r²SCAN+D3(BJ) predicts that monoclinic Ti2SSe3 (space group Pm, #6) (uniaxial strain ∥ [100]: +1.5%) (remark: without LO-TO splitting) has a highest zone-center phonon frequency of 354 cm⁻¹.